First-principles data

Formula & Symmetry & Method & Total magnetic moment per atom [μB per atom] \\
\hline
lutetium oxyhydride (LuHO) & P4/nmm & vdW-DF-cx & 0.00 \\
Mg2SiSe4 & Pna21 & DFT (r2SCAN) & 0.00 \\